Task: estimate the r2SCAN result for an O atom (bonded to 2 In and 1 Ga; 2.90 Å from the defect) at an O vacancy holding one H (charge +1; as H on metal; the missing O was bonded to 2 In and 1 Zn; nearest metals Zn at 2.1 Å, In at 2.1 Å, In at 2.1 Å, Ga at 3.0 Å and Zn at 3.5 Å) in InGaZnO$_4$ quenched into the amorphous state at 3 K ps⁻¹ (remark: such values missed their lab check; a learned potential made the glass).
Answer: ¹⁷O quadrupolar coupling constant C_Q 5.09 MHz and η (EFG) 0.28

Q: What does r2SCAN give for an O atom (bonded to 3 In at 2.08 to 2.13 Å) in amorphous In-Zn oxide (In:Zn = 5:1) (defect-free, quenched sample 2) (remark: such values missed their lab check; a learned potential made the glass)?
A: The ¹⁷O quadrupolar coupling constant C_Q is 4.24 MHz and the η (EFG) is 0.08.

Q: What does r2SCAN give for an O atom (bonded to 1 Ga and 3 Zn at 1.87 to 2.38 Å) in amorphous indium gallium zinc oxide with an atomic ratio of In:Ga:Zn = 1:1:2 (defect-free, quenched sample 5) (remark: such values missed their lab check; a learned potential made the glass)?
A: The ¹⁷O quadrupolar coupling constant C_Q is 3.61 MHz and the η (EFG) is 0.19.

Task: estimate the r2SCAN result for an O atom (bonded to 3 Ga; 3.27 Å from the defect) at interstitial H (charge +1; as a hydroxyl; nearest metals Ga at 2.4 Å, Zn at 2.6 Å, In at 2.7 Å, Ga at 2.8 Å and In at 2.9 Å) in amorphous indium gallium zinc oxide with an atomic ratio of In:Ga:Zn = 2:2:1 (remark: such values missed their lab check; a learned potential made the glass).
Answer: ¹⁷O quadrupolar coupling constant C_Q 4.80 MHz and η (EFG) 0.86

Task: estimate the LAK on r2SCAN geometries result for an O atom (bonded to 1 Ga and 3 Zn; 3.25 Å from the defect) at an O vacancy (charge 0; the missing O was bonded to 2 Ga and 1 Zn; nearest metals Ga at 1.6 Å, Ga at 1.6 Å, Zn at 2.9 Å, Zn at 3.4 Å and Zn at 3.4 Å) in a-GaZnO (Ga:Zn = 1:2) (remark: such values missed their lab check; a learned potential made the glass; includes a lasting rearrangement of the glass).
Answer: ¹⁷O quadrupolar coupling constant C_Q 2.83 MHz

Task: estimate the r2SCAN result for an O atom (bonded to 1 In, 1 Ga and 2 Zn; 3.23 Å from the defect) at an O vacancy holding two H (charge +2; as one H on metal and a hydroxyl; the missing O was bonded to 1 Ga and 2 Zn; nearest metals Ga at 1.8 Å, Zn at 1.9 Å, Zn at 2.9 Å, Ga at 3.3 Å and Zn at 3.4 Å) in amorphous indium gallium zinc oxide with an atomic ratio of In:Ga:Zn = 1:1:4 (remark: such values missed their lab check; a learned potential made the glass).
Answer: ¹⁷O quadrupolar coupling constant C_Q -2.95 MHz and η (EFG) 0.52

Task: estimate the LAK on r2SCAN geometries result for an O atom (bonded to 2 In and 1 Zn; 2.33 Å from the defect) at an O vacancy (charge 0; the missing O was bonded to 2 In, 1 Ga and 1 Zn; nearest metals In at 1.6 Å, In at 2.0 Å, Zn at 2.5 Å, Ga at 2.8 Å and Zn at 3.6 Å) in amorphous indium gallium zinc oxide with an atomic ratio of In:Ga:Zn = 5:1:3 (remark: such values missed their lab check; a learned potential made the glass; the sign means little, as η is near 1).
Answer: ¹⁷O quadrupolar coupling constant C_Q 2.81 MHz

Task: estimate the HSE06 on r2SCAN geometries result for an O atom (bonded to 2 In and 2 Zn at 2.05 to 2.10 Å) in amorphous indium gallium zinc oxide with an atomic ratio of In:Ga:Zn = 4:2:3 (defect-free, quenched sample 3) (remark: such values missed their lab check; a learned potential made the glass).
Answer: ¹⁷O quadrupolar coupling constant C_Q 3.06 MHz

Q: What does r2SCAN give for an O atom (bonded to 4 Ga; to 3 Ga without the defect; 3.27 Å from the defect) at an O vacancy (charge +2; the missing O was bonded to 3 Ga; nearest metals Ga at 2.0 Å, Ga at 2.1 Å, Ga at 2.7 Å, Ga at 3.0 Å and Ga at 3.0 Å) in amorphous-phase Ga$_2$O$_3$ (remark: such values missed their lab check; a learned potential made the glass)?
A: The ¹⁷O quadrupolar coupling constant C_Q is 3.45 MHz and the η (EFG) is 0.55.

Q: What does r2SCAN give for an O atom (neighbours Ga at 1.85 Å (which has 4 O), Ga at 1.99 Å (4 O), Zn at 1.99 Å (4 O), In at 2.37 Å (5 O); 2.45 Å from the defect) at an O vacancy (charge 0; the missing O was bonded to 2 In and 1 Ga; nearest metals In at 1.6 Å, Ga at 1.9 Å, In at 2.0 Å, Ga at 3.2 Å and Ga at 3.2 Å) in amorphous indium gallium zinc oxide with an atomic ratio of In:Ga:Zn = 1:3:2 (remark: such values missed their lab check; a learned potential made the glass)?
A: The ¹⁷O quadrupolar coupling constant C_Q is -2.73 MHz and the η (EFG) is 0.84.

Task: estimate the r2SCAN result for an O atom (bonded to 2 In and 1 Ga at 1.78 to 2.30 Å) in amorphous In-Ga-Zn oxide (In:Ga:Zn = 3:2:1) (defect-free, quenched sample 2) (remark: such values missed their lab check; a learned potential made the glass).
Answer: ¹⁷O quadrupolar coupling constant C_Q 4.82 MHz and η (EFG) 0.47

Task: estimate the HSE06 on r2SCAN geometries result for an O atom (bonded to 2 In and 1 Ga; 2.82 Å from the defect) at an O vacancy (charge 0; the missing O was bonded to 3 In; nearest metals In at 1.7 Å, In at 1.8 Å, In at 2.2 Å, In at 3.2 Å and Ga at 3.6 Å) in amorphous indium gallium zinc oxide with an atomic ratio of In:Ga:Zn = 3:1:1 (remark: such values missed their lab check; a learned potential made the glass).
Answer: ¹⁷O quadrupolar coupling constant C_Q 4.08 MHz

Task: estimate the r2SCAN with semicore states result for an O atom (bonded to 1 Ga and 2 Zn at 1.83 to 1.94 Å) in amorphous In-Ga-Zn oxide (In:Ga:Zn = 1:3:6) (defect-free, quenched sample 3) (remark: such values missed their lab check; a learned potential made the glass).
Answer: ¹⁷O quadrupolar coupling constant C_Q 5.31 MHz

Q: What does LAK on r2SCAN geometries give for an O atom (bonded to 2 In and 1 Ga; 1.73 Å from the defect) at interstitial H (charge +1; as a hydroxyl; nearest metals In at 2.7 Å, Ga at 2.7 Å, In at 2.7 Å, Ga at 2.8 Å and In at 2.9 Å) in a-InGaO (In:Ga = 1:1) (remark: such values missed their lab check; a learned potential made the glass; includes a lasting rearrangement of the glass)?
A: The ¹⁷O quadrupolar coupling constant C_Q is 4.19 MHz.

Task: estimate the r2SCAN result for an O atom (bonded to 2 Ga and 1 Zn; 2.18 Å from the defect) at an O vacancy (charge +2; the missing O was bonded to 3 Ga and 1 Zn; nearest metals Ga at 2.1 Å, Ga at 2.3 Å, Ga at 2.8 Å, Zn at 2.9 Å and Ga at 3.1 Å) in a-GaZnO (Ga:Zn = 5:1) (remark: such values missed their lab check; a learned potential made the glass; includes a lasting rearrangement of the glass).
Answer: ¹⁷O quadrupolar coupling constant C_Q 4.51 MHz and η (EFG) 0.47

Q: What does HSE06 on r2SCAN geometries give for an O atom (bonded to 2 In and 2 Zn at 2.07 to 2.11 Å) in amorphous In-Zn oxide (In:Zn = 2:1) (defect-free, quenched sample 2) (remark: such values missed their lab check; a learned potential made the glass; the sign means little, as η is near 1)?
A: The ¹⁷O quadrupolar coupling constant C_Q is -3.31 MHz.